GGA-PBEsol run on Hg₂SSe (#186) (remark: doubtful) finished: elastic constant C44 = 12.26 GPa, Poisson's ratio (Hill average) = 0.386, longitudinal speed of sound in a polycrystal = 3.059 km/s, transverse speed of sound in a polycrystal = 1.317 km/s, elastic Debye temperature = 147.1 K